{"formula": "gas-phase dissociation AsCl2(NEt2) → AsCl(NEt2) + Cl", "xc": "B2GP-PLYP-D3(BJ)//ωB97X-D3(BJ)", "remark": "not checked against measurements", "D_0 [eV]": 3.27}
{"formula": "dissociation of adsorbed Nb(CO)4 into adsorbed Nb(CO)3 and CO on the Si-terminated NbSi2(10-12) surface", "xc": "harmonic transition-state theory on RPBE//rev-vdW-DF2", "remark": "the surface itself rearranges", "log10 of the forward rate coefficient in s⁻¹ at 200 °C": 10.7, "log10 of the forward rate coefficient in s⁻¹ at 300 °C": 11.3, "log10 of the forward rate coefficient in s⁻¹ at 400 °C": 11.7}